Ba2WRe2O12 (barium tungsten rhenium oxide) (space group C2/c, No. 15) | r2SCAN | density: 5.54 g/cm³ | energy above competing phases: 27 meV/atom | cohesive energy: 6.02 eV/atom
AgNb2Se4 (space group Pnnm) | r2SCAN | density: 6.59 g/cm³ | energy above competing phases: 34 meV/atom | cohesive energy: 4.52 eV/atom | states at Fermi level: 0.50 per eV per atom
CrSe2 (chromium selenide) (space group Fd-3m, No. 227) | r²SCAN+rVV10 | density: 5.61 g/cm³ | energy above competing phases: 71 meV/atom | cohesive energy: 3.68 eV/atom | states at Fermi level: 0.79 per eV per atom
Sc2TiN3 (scandium titanium nitride) (space group P4/nmm, No. 129) | r2SCAN | density: 4.65 g/cm³ | energy above competing phases: 20 meV/atom | cohesive energy: 6.60 eV/atom | states at Fermi level: 0.16 per eV per atom